Relaxed structures from a DFT study of these cases:
- rutile TiO2 with 1 Ce for Ti in 16 formula units; stress-free
- anatase TiO2 with 1 Ce for Ti in 16 formula units; stress-free
- α-PbO2-type TiO2 with 1 Ce for Ti in 16 formula units; stress-free
- brookite TiO2 with 1 Ce for Ti in 16 formula units; stress-free

They can include metastable forms, forms that only their symmetry keeps from distorting, and reference structures, such as a clean host or a free molecule. Many lattices were held, and may come from another functional. Learned potentials proposed many of the starting structures, and made any amorphous part.

A crystal, started in the rutile structure (CeTi15O32), relaxed in PBEsol with the lattice free:
{"group": "Cm", "cell": {"a": 11.972, "b": 13.133, "c": 8.841, "beta": 132.61}, "sites": [["Ce", "2a", 0.3806, 0, 0.0071], ["O", "2a", 0.0992, 0, 0.2015], ["O", "2a", 0.1278, 0.5, 0.2077], ["O", "2a", 0.1327, 0, 0.8005], ["O", "2a", 0.1596, 0.5, 0.8045], ["O", "2a", 0.3334, 0, 0.206], ["O", "2a", 0.3573, 0.5, 0.2005], ["O", "2a", 0.3998, 0.5, 0.8032], ["O", "2a", 0.4214, 0, 0.7989], ["O", "4b", 0.1017, 0.253, 0.6966], ["O", "4b", 0.1202, 0.4031, 0.4857], ["O", "4b", 0.1283, 0.3474, 0.0014], ["O", "4b", 0.1292, 0.1533, 0.0014], ["O", "4b", 0.1357, 0.0972, 0.5166], ["O", "4b", 0.1559, 0.247, 0.3068], ["O", "4b", 0.3505, 0.2533, 0.6966], ["O", "4b", 0.3783, 0.1653, 0.0016], ["O", "4b", 0.3788, 0.4009, 0.5021], ["O", "4b", 0.3788, 0.3516, 0.0022], ["O", "4b", 0.3794, 0.0991, 0.5042], ["O", "4b", 0.4065, 0.2528, 0.307], ["Ti", "2a", 0.1184, 0, 0.0014], ["Ti", "2a", 0.1355, 0.5, 0.0015], ["Ti", "2a", 0.2437, 0, 0.5023], ["Ti", "2a", 0.2445, 0.5, 0.5039], ["Ti", "2a", 0.377, 0.5, 0.0042], ["Ti", "2a", 0.4913, 0, 0.5029], ["Ti", "2a", 0.4918, 0.5, 0.5036], ["Ti", "4b", 0.12, 0.2498, 0.5014], ["Ti", "4b", 0.2459, 0.2549, 0.0014], ["Ti", "4b", 0.37, 0.25, 0.5015], ["Ti", "4b", 0.4983, 0.2579, 0.0011]]}

A crystal, started in the rutile structure (CeTi15O32), relaxed in r2SCAN+rVV10 with the lattice free:
{"group": "Cm", "cell": {"a": 12.986, "b": 11.996, "c": 9.226, "beta": 134.71}, "sites": [["Ce", "2a", 0.1406, 0.5, 0.5027], ["O", "2a", 0.27, 0.5, 0.3114], ["O", "2a", 0.2754, 0, 0.7989], ["O", "2a", 0.2857, 0, 0.3077], ["O", "2a", 0.2908, 0.5, 0.8326], ["O", "2a", 0.4605, 0, 0.1719], ["O", "2a", 0.4614, 0.5, 0.6933], ["O", "2a", 0.4782, 0.5, 0.205], ["O", "2a", 0.4791, 0, 0.6955], ["O", "4b", 0.0255, 0.3747, 0.9955], ["O", "4b", 0.0275, 0.12, 0.5007], ["O", "4b", 0.0277, 0.3594, 0.5019], ["O", "4b", 0.0306, 0.1257, 0.0059], ["O", "4b", 0.2186, 0.1232, 0.9933], ["O", "4b", 0.2261, 0.1213, 0.5007], ["O", "4b", 0.2263, 0.3763, 0.0088], ["O", "4b", 0.2316, 0.3488, 0.502], ["O", "4b", 0.2776, 0.2503, 0.8074], ["O", "4b", 0.2807, 0.2489, 0.3046], ["O", "4b", 0.4715, 0.2488, 0.1953], ["O", "4b", 0.4775, 0.249, 0.6984], ["Ti", "2a", 0.1157, 0.5, 0.9849], ["Ti", "2a", 0.1166, 0, 0.9875], ["Ti", "2a", 0.1351, 0, 0.5078], ["Ti", "4b", 0.1166, 0.2501, 0.9871], ["Ti", "4b", 0.1279, 0.242, 0.5073], ["Ti", "4b", 0.3683, 0.1271, 0.9926], ["Ti", "4b", 0.3738, 0.1259, 0.4902], ["Ti", "4b", 0.3742, 0.3729, 0.4906], ["Ti", "4b", 0.3812, 0.3747, 0.0183]]}

A crystal, started in the rutile structure (CeTi15O32), relaxed in LDA with the lattice free:
{"group": "Fmm2", "cell": {"a": 11.866, "b": 12.976, "c": 12.893}, "sites": [["Ce", "4a", 0, 0, 0.3963], ["O", "8c", 0, 0.0954, 0.6131], ["O", "8c", 0, 0.0978, 0.1311], ["O", "8c", 0, 0.1486, 0.8767], ["O", "8c", 0, 0.1646, 0.3736], ["O", "8d", 0.1192, 0, 0.7779], ["O", "8d", 0.1218, 0, 0.9773], ["O", "8d", 0.1377, 0, 0.279], ["O", "8d", 0.1543, 0, 0.4828], ["O", "16e", 0.1228, 0.2455, 0.7217], ["O", "16e", 0.1261, 0.2477, 0.0271], ["O", "16e", 0.2483, 0.0988, 0.1302], ["O", "16e", 0.2487, 0.1528, 0.3731], ["Ti", "4a", 0, 0, 0.8841], ["Ti", "8b", 0.25, 0.25, 0.1241], ["Ti", "8c", 0, 0.2475, 0.1234], ["Ti", "8d", 0.1263, 0, 0.6301], ["Ti", "8d", 0.1264, 0, 0.1312], ["Ti", "8d", 0.2415, 0, 0.874], ["Ti", "16e", 0.1262, 0.2438, 0.8729]]}

A crystal, started in the columbite structure (CeTi15O32), relaxed in PBEsol with the lattice free:
{"group": "C2", "cell": {"a": 9.201, "b": 11.033, "c": 9.834, "beta": 90.72}, "sites": [["Ce", "2b", 0, 0.3966, 0.5], ["O", "4c", 0.1099, 0.9442, 0.6672], ["O", "4c", 0.1124, 0.5594, 0.9221], ["O", "4c", 0.1125, 0.0594, 0.9113], ["O", "4c", 0.1128, 0.9422, 0.1647], ["O", "4c", 0.1159, 0.4383, 0.1638], ["O", "4c", 0.1159, 0.0588, 0.4163], ["O", "4c", 0.1181, 0.5624, 0.4079], ["O", "4c", 0.1238, 0.4483, 0.6843], ["O", "4c", 0.1242, 0.6898, 0.6681], ["O", "4c", 0.1273, 0.1997, 0.6536], ["O", "4c", 0.1318, 0.8074, 0.9205], ["O", "4c", 0.1358, 0.3079, 0.9152], ["O", "4c", 0.1365, 0.812, 0.4158], ["O", "4c", 0.1387, 0.188, 0.1616], ["O", "4c", 0.1405, 0.6904, 0.1657], ["O", "4c", 0.1596, 0.2963, 0.3966], ["Ti", "2a", 0, 0.4079, 0], ["Ti", "2a", 0, 0.9154, 0], ["Ti", "2b", 0, 0.9121, 0.5], ["Ti", "4c", 0.0005, 0.5885, 0.7581], ["Ti", "4c", 0.0027, 0.0937, 0.2543], ["Ti", "4c", 0.2388, 0.8404, 0.7594], ["Ti", "4c", 0.2434, 0.6619, 0.5049], ["Ti", "4c", 0.2447, 0.8369, 0.2467], ["Ti", "4c", 0.2476, 0.1599, 0.9979]]}

A crystal, started in the columbite structure (CeTi15O32), loosely relaxed in r2SCAN+rVV10 with the lattice free:
{"group": "C2", "cell": {"a": 9.2, "b": 11.035, "c": 9.848, "beta": 90.74}, "sites": [["Ce", "2b", 0, 0.3946, 0.5], ["O", "4c", 0.1101, 0.9448, 0.6671], ["O", "4c", 0.1126, 0.5591, 0.9218], ["O", "4c", 0.113, 0.059, 0.9111], ["O", "4c", 0.1131, 0.9426, 0.1643], ["O", "4c", 0.1162, 0.4385, 0.1636], ["O", "4c", 0.1164, 0.0587, 0.4161], ["O", "4c", 0.1188, 0.5618, 0.4078], ["O", "4c", 0.1232, 0.6903, 0.6679], ["O", "4c", 0.1243, 0.4488, 0.684], ["O", "4c", 0.1268, 0.2004, 0.6532], ["O", "4c", 0.1313, 0.8071, 0.9203], ["O", "4c", 0.1354, 0.3076, 0.915], ["O", "4c", 0.1365, 0.8118, 0.416], ["O", "4c", 0.1387, 0.1883, 0.1612], ["O", "4c", 0.1402, 0.6907, 0.1657], ["O", "4c", 0.1597, 0.2958, 0.3957], ["Ti", "2a", 0, 0.4078, 0], ["Ti", "2a", 0, 0.9154, 0], ["Ti", "2b", 0, 0.9124, 0.5], ["Ti", "4c", 0.0002, 0.5883, 0.7578], ["Ti", "4c", 0.003, 0.094, 0.2544], ["Ti", "4c", 0.2384, 0.8406, 0.7596], ["Ti", "4c", 0.2425, 0.6618, 0.505], ["Ti", "4c", 0.2447, 0.8373, 0.2465], ["Ti", "4c", 0.2478, 0.1596, 0.9978]]}

A crystal, started in the columbite structure (CeTi15O32), loosely relaxed in LDA with the lattice free:
{"group": "C2", "cell": {"a": 9.135, "b": 10.913, "c": 9.764, "beta": 90.79}, "sites": [["Ce", "2b", 0, 0.395, 0.5], ["O", "4c", 0.1098, 0.9449, 0.6674], ["O", "4c", 0.1122, 0.5588, 0.9226], ["O", "4c", 0.1123, 0.0591, 0.9112], ["O", "4c", 0.1125, 0.9427, 0.1653], ["O", "4c", 0.1157, 0.4386, 0.1639], ["O", "4c", 0.1159, 0.0584, 0.4166], ["O", "4c", 0.1179, 0.5616, 0.4076], ["O", "4c", 0.1237, 0.6908, 0.6681], ["O", "4c", 0.1241, 0.4493, 0.6844], ["O", "4c", 0.1271, 0.2007, 0.6526], ["O", "4c", 0.1318, 0.8069, 0.9213], ["O", "4c", 0.1359, 0.3076, 0.9147], ["O", "4c", 0.1368, 0.8116, 0.4162], ["O", "4c", 0.1392, 0.1884, 0.1614], ["O", "4c", 0.1406, 0.6905, 0.166], ["O", "4c", 0.1597, 0.2957, 0.3956], ["Ti", "2a", 0, 0.4082, 0], ["Ti", "2a", 0, 0.9167, 0], ["Ti", "2b", 0, 0.9129, 0.5], ["Ti", "4c", 0.0004, 0.5877, 0.7581], ["Ti", "4c", 0.0031, 0.0935, 0.2544], ["Ti", "4c", 0.2381, 0.8399, 0.76], ["Ti", "4c", 0.2424, 0.6621, 0.5052], ["Ti", "4c", 0.2448, 0.8362, 0.2471], ["Ti", "4c", 0.248, 0.1605, 0.9977]]}

A crystal, started in the brookite structure (1 Ce, 32 O and 15 Ti atoms), relaxed in PBEsol with the lattice free:
48
Lattice="-0.003 5.4518 5.1462 0.0232 5.5027 -5.2003 -9.2572 -0.017 0.0235" pbc="T T T"
Ti -1.167 4.927 -4.428
O -9.161 6.213 -4.168
O -4.469 6.352 -3.593
Ti -5.786 5.083 -3.426
O -2.439 7.587 -2.765
O -6.857 3.462 -2.746
O -2.089 4.857 -2.746
O -7.074 6.058 -2.34
Ti -1.172 3.217 -1.902
Ti -3.369 6.021 -1.9
Ti -1.189 8.737 -1.885
O -4.685 4.719 -1.798
O -9.098 1.914 -1.582
O -9.162 7.353 -1.61
O -0.036 4.62 -0.952
O -4.319 1.844 -0.902
O -4.494 7.366 -0.945
Ce -5.952 3.208 -0.819
Ti -8.074 5.993 -0.706
Ti -5.809 8.685 -0.732
O -2.426 0.514 -0.156
O -2.065 3.305 -0.19
O -2.483 6.013 -0.191
O -2.118 8.749 -0.225
O -7.131 7.599 0.133
O -6.7 10.315 0.067
O -6.781 4.956 0.33
O -7.169 1.893 0.398
Ti -3.375 2.236 0.728
Ti -1.171 4.902 0.68
Ti -3.426 7.672 0.7
O -4.685 9.017 0.904
O -4.632 3.549 1.016
O -9.154 6.226 0.953
O -0.156 8.92 1.595
O -0.082 3.495 1.652
O -4.497 6.269 1.667
Ti -8.067 7.617 1.826
Ti -8.088 2.169 1.999
Ti -5.762 4.967 1.954
O -2.074 4.812 2.383
O -2.45 7.55 2.376
O -6.755 3.324 2.804
O -7.039 6.168 2.859
Ti -3.354 5.914 3.324
O -4.673 4.613 3.546
O -0.095 4.592 4.237
Ti -8.118 5.924 4.497

A crystal, started in the brookite structure (1 Ce, 32 O and 15 Ti atoms), loosely relaxed in r2SCAN+rVV10 with the lattice free:
48
Lattice="-0.0023 5.4522 5.1504 0.0221 5.5042 -5.2057 -9.2584 -0.0167 0.022" pbc="T T T"
Ti -1.174 4.93 -4.432
O -9.165 6.216 -4.178
O -4.474 6.359 -3.593
Ti -5.788 5.086 -3.434
O -6.867 3.474 -2.755
O -2.094 4.852 -2.751
O -2.436 7.582 -2.77
O -7.07 6.07 -2.342
Ti -1.172 3.217 -1.901
Ti -3.373 6.018 -1.898
Ti -1.191 8.733 -1.886
O -4.683 4.715 -1.801
O -9.1 1.913 -1.587
O -9.168 7.349 -1.616
O -0.031 4.616 -0.951
O -4.32 1.836 -0.898
O -4.498 7.363 -0.944
Ce -5.958 3.194 -0.833
Ti -8.072 5.992 -0.709
Ti -5.807 8.69 -0.737
O -2.419 0.522 -0.158
O -2.068 3.312 -0.191
O -2.48 6.021 -0.191
O -2.123 8.759 -0.226
O -7.131 7.596 0.128
O -6.703 10.316 0.064
O -6.785 4.952 0.329
O -7.167 1.888 0.403
Ti -3.377 2.24 0.733
Ti -1.169 4.901 0.684
Ti -3.425 7.67 0.703
O -4.683 9.022 0.9
O -4.626 3.558 1.015
O -9.157 6.23 0.951
O -0.156 8.925 1.597
O -0.08 3.498 1.656
O -4.5 6.278 1.673
Ti -8.071 7.623 1.817
Ti -5.766 4.968 1.95
Ti -8.089 2.167 1.998
O -2.08 4.805 2.384
O -2.445 7.545 2.378
O -6.759 3.334 2.804
O -7.031 6.183 2.862
Ti -3.353 5.913 3.327
O -4.67 4.608 3.546
O -0.09 4.587 4.24
Ti -8.122 5.921 4.497

A crystal, started in the brookite structure (1 Ce, 32 O and 15 Ti atoms), loosely relaxed in LDA with the lattice free:
48
Lattice="-0.0026 5.4011 5.1088 0.0252 5.4513 -5.1624 -9.1794 -0.019 0.025" pbc="T T T"
Ti -1.156 4.871 -4.393
O -9.08 6.159 -4.134
O -4.425 6.294 -3.568
Ti -5.737 5.03 -3.413
O -6.802 3.44 -2.746
O -2.066 4.813 -2.721
O -2.418 7.519 -2.744
O -7.011 5.999 -2.317
Ti -1.157 3.203 -1.886
Ti -3.346 5.972 -1.882
Ti -1.18 8.664 -1.867
O -4.647 4.67 -1.789
O -9.008 1.905 -1.559
O -9.087 7.282 -1.592
O -4.286 1.831 -0.9
O -0.035 4.576 -0.946
O -4.453 7.292 -0.939
Ce -5.917 3.176 -0.823
Ti -8.002 5.946 -0.7
Ti -5.755 8.609 -0.731
O -2.05 3.276 -0.188
O -2.461 5.96 -0.183
O -2.101 8.672 -0.218
O -2.409 0.518 -0.146
O -7.069 7.525 0.13
O -6.644 10.21 0.057
O -6.73 4.909 0.334
O -7.084 1.853 0.41
Ti -3.343 2.206 0.721
Ti -1.158 4.847 0.679
Ti -3.394 7.586 0.705
O -4.645 8.934 0.899
O -4.602 3.518 1.01
O -9.076 6.167 0.953
O -0.084 3.462 1.635
O -0.156 8.835 1.579
O -4.454 6.208 1.656
Ti -7.993 7.531 1.815
Ti -5.709 4.896 1.935
Ti -8.026 2.132 1.983
O -2.058 4.769 2.369
O -2.425 7.477 2.364
O -6.702 3.295 2.779
O -6.971 6.119 2.842
Ti -3.326 5.866 3.3
O -4.631 4.562 3.528
O -0.097 4.551 4.204
Ti -8.047 5.874 4.462
